First-principles data

| formula | system | method | remark | result |
|---|---|---|---|---|
| activated complex of the gas-phase reaction in which Si2H6 silylates SnCl2 to yield Sn(SiH3)Cl and SiH3Cl | singlet path | ωB97X-D3(BJ) | - | bond-breaking Sn···Cl distance 2.53 Å; MBO of the breaking Sn–Cl bond 0.57; Si···Si distance (breaking bond) 2.72 Å; Mayer bond order of the breaking Si-Si bond 0.48; forming Sn–Si bond length 2.73 Å; MBO of the forming Sn–Si bond 0.57 |
| O-vacancy defect near the interface of an amorphous HfO2 film on amorphous Al2O3 | 0.5 Å into the amorphous Al2O3 from interface 2, at a site bonded to 2 Al + 1 Hf | HSE06 hybrid DFT | one site in one model; a metastable level; this method missed its lab check | +1/0 CTL referenced to the VBM of amorphous HfO2 2.82 eV; depth of the (+1/0) defect level below the conduction band edge of amorphous HfO2 2.73 eV; +1/0 CTL referenced to the VBM of amorphous Al2O3 2.60 eV; depth of the (+1/0) defect level below the conduction band edge of amorphous Al2O3 2.84 eV |
| Cl_ad on RuAl(100) (Al termination) | 1.4 Cl atoms/nm², most stable site | rev-vdW-DF2 | - | wavenumber ν̃ of the lowest of three localised chlorine vibrations in a static lattice 25 cm⁻¹; Cl local vibrational mode (LVM) frequency, middle of three, host frozen 65 cm⁻¹; highest of the three Cl normal-mode frequencies in a rigid host 276 cm⁻¹ |
| Hf0.5Zr0.5O2 + 3.12 at.% Te (cation basis), orthorhombic Pbca, antipolar | stress-free, one quasi-random Zr16Hf15TeO64 cell | r²SCAN+rVV10 | - | ECN(Te) 4.7; mean bond length of tellurium atoms 2.087 Å; ECN(Hf) 6.9; mean bond length of hafnium atoms 2.137 Å; ECN(Zr) 6.8; mean bond length of zirconium atoms 2.149 Å |
| a free-standing (010) film of 6 cation layers cut from antipolar orthorhombic (Pbca) Hf0.5Zr0.5O2 | indexed on a 10.0 × 5.2 × 5.1 Å cell, Hf and Zr in alternate planes, in-plane lattice relaxed, with areas as cut, bare | r²SCAN+rVV10 | not checked against measurements | effective coordination number (ECoN) of cation layer 1 from the higher-vacuum-level surface 5.1; effective coordination number (ECoN) of cation layer 2 from the higher-vacuum-level surface 6.8; effective coordination number (ECoN) of cation layer 3 from the higher-vacuum-level surface 6.9; effective coordination number (ECoN) of cation layer 4 from the higher-vacuum-level surface 6.8; effective coordination number (ECoN) of cation layer 5 from the higher-vacuum-level surface 6.8; effective coordination number (ECoN) of cation layer 6 from the higher-vacuum-level surface 5.0 |
| TaF5 on an a-Al2O3 surface with an OH density of 7.2 nm⁻² | coverage 0.90 per nm², intact | r²SCAN+rVV10 | one small patch, and a learned potential made the glass; the surface is metastable, as it has a lower form; a bond of the surface opens | E_def,surf 1.41 eV; adsorbate strain energy (distortion/interaction analysis) 2.69 eV; E_int between the deformed adsorbate and surface -6.63 eV; E_ads,nl (nonlocal dispersion part of the adsorption energy) -0.40 eV; zero-point vibrational energy difference upon adsorption 0.05 eV; highest adsorbate harmonic frequency 686 cm⁻¹ |
| α-cristobalite SiO2(101) with 4.9 single silanols per nm² | C atom (in C9H24N3Zr; bonded to 3 H and N; 3.3 Å above the adsorbate-free surface's top heavy atom) of the adsorbed product of the step O-H* + Zr(NEtMe)4 → O-Zr(NEtMe)3* + HNEtMe, coverage 0.61 per nm² | PBEsol ΔSCF on r²SCAN+rVV10 geometries | its lab check passed, but had no case like this; the product may have lower forms | C 1s core ionization energy (relative to the vacuum level of the surface with no adsorbate, calibrated using one experimental peak) 291.03 eV |
| CH3CHCH2 adsorbed on Al/Rh-terminated RhAl(110) | - | detailed balance with unit sticking on optB88-vdW//rev-vdW-DF2 | the same calculation in rev-vdW-DF2 missed its lab check on binding energies | log10 of the desorption rate constant in s⁻¹ at 200 °C 7.4; log10 of the desorption rate constant in s⁻¹ at 300 °C 9.0; log10 of the desorption rate constant in s⁻¹ at 400 °C 10.2 |
| Ru(0001) surface with a monolayer of hydrogen adsorbed at fcc hollow sites | N atom (in NH; bonded to H, and to 3 Ru of the surface) of reacted atomic N (turned into NH (with H from the slab, on Ru)), coverage 0.99 per nm² | PBEsol ΔSCF on r²SCAN+rVV10 geometries | not checked against measurements; other products may be lower | work-function-corrected N 1s binding energy shift vs. N with 3 bonded H neighbours in NH3 vapour (Φ of the adsorbate-free surface added) -2.75 eV |
| free-standing (100)-cut membrane of rutile-structured GeO2 (P42/mnm) comprising 10 cationic layers | bare | one-shot HSE06 on r²SCAN+rVV10 orbitals and geometries | not checked against measurements; the k-mesh can miss a band edge | bulk-referenced electron affinity (average of the two surfaces) 5.86 eV |
| OH-terminated amorphous HfO2 (6.7 OH nm⁻²) | reaction O-H* + Hf(MeCp)2Me2 → O-Hf(MeCp)2Me* + CH4 (Hf(MeCp)2Me2 = dimethylbis(methylcyclopentadienyl)hafnium) at a full inhibitor layer of acetic acid (bound by AcOH + OH* → C2H3O2* + H2O; 6.7 per nm²), less one molecule per cell,, 1.19 nm² cell, gas at 10 Pa | transition-state theory on ωB97M-V//r²SCAN+rVV10 | not checked against measurements; a surface atom is drawn up, over an unknown barrier; an unconfirmed saddle; one patch of a glass that a learned potential made; with estimated vibrations | base-10 logarithm of the per-site net rate in s⁻¹ at 150 °C, assuming no competing reactions -9.5; base-10 logarithm of the per-site net rate in s⁻¹ at 250 °C, assuming no competing reactions -8.1; base-10 logarithm of the per-site net rate in s⁻¹ at 350 °C, assuming no competing reactions -7.2 |
| low-density amorphous InGaZnO4 (4.75 g/cm³) | O atom (bonded to 3 Ga; 3.96 Å from the defect) at interstitial H (charge -1; as H on metal; nearest metals Ga at 1.5 Å, Ga at 3.2 Å and In at 4.0 Å) | r2SCAN meta-GGA | not checked against measurements; a learned potential made the glass; usually not the lowest form at this charge; without the cell's charged background, about 0.2 eV higher per unit of positive charge; with the core hole its sign may differ | O 1s XPS binding energy shift (initial-state approximation) referenced to the mean of all O sites in the defect-free film 0.42 eV; O 1s BE shift (initial state only, same atom, defective minus pristine) 0.09 eV |
| the reaction SiClN(CH3)2* → N(CH3)2* + SiCl* on Si-terminated hexagonal MoSi2(10-11) | - | rev-vdW-DF2 | not checked against measurements | surface reaction energy ΔE, each adsorbate in its own cell 0.00 eV |
| monoclinic Ga2O3 | nickel dopant on a gallium site, charge -1, spin 1, on the Ga site with 6 O at a mean 2.00 Å, about Cs symmetry, nucleus: Ga with 6 O at 1.95 to 2.09 Å, 3.06 Å from the atom with the most spin, mean of 2 alike | r²SCAN on HSE06 geometries | the isotropic part lacks core polarization; in a test radical the isotropic part was over 25% off the all-electron value | isotropic hyperfine parameter a(⁶⁹Ga) -7.70 MHz; anisotropic part (A∥ − a_iso)/2 of the ⁶⁹Ga hyperfine interaction 0.48 MHz |
| aqueous-phase scission of the silicon–nitrogen bond in Si(NH2)3-N(CH3)SiH3 (a molecular model for SiCN) by the F⁻ ion | 3 further explicit waters, etchant at 1 mol/L, associative path | PBE0-D3(BJ)/SMD//B3LYP-D4 | this method missed its lab check | G(product complex) − G(separated reactants) at 25 °C 9.9 kJ/mol |
| bare NiSi (010) substrate (Pnma axes, b < a, c) | Cl atom (bonded to Mo, and to Ni of the surface) of intact adsorbed MoCl5, coverage 0.89 per nm² | PBEsol ΔSCF on r²SCAN+rVV10 geometries | its lab check passed, but had no case like this; the thin slab distorts; the surface is metastable, as it has a lower form; partly dissociated, with a bond stretched by over 18%; at best metastable, as a reacted form is lower | Cl 2p3/2 core-level binding energy relative to E_F (calibrated against one experimental peak) 198.45 eV |